When Cs2Pt3S2Se2 (Fmm2) (+1.5% uniaxial strain along [100]) is calculated with DFT-PBEsol (remark: without LO-TO splitting), the highest zone-center phonon frequency is 347 cm-1.
We ran DFT-PBE on Mo3TaS6Se2 (P3m1) (-4.5% biaxial strain in the (0001) plane, other dimensions held) and found that its density of states within about 0.4 eV of the Fermi level is 0.190 states/eV per atom.